{"formula": "Ba3AgAu2", "sg": "Cmmm", "xc": "r2SCAN", "PDOS(EF) of barium 5d orbitals per eV per atom of Ba": 1.14, "PDOS(EF) of silver 4d orbitals per eV per atom of Ag": 0.036, "PDOS(EF) of gold 5d orbitals per eV per atom of Au": 0.057}